DFT results

formula, space group, functional, result
orthorhombic Cs₂P₂SO₅, Imm2, SevenNet-l3i5 (machine-learned potential), formation energy from the elements -1.9 eV/atom
tetragonal GaCuY₂, P4/mmm, DFT-PBEsol, atomic volume 21 Å³ per atom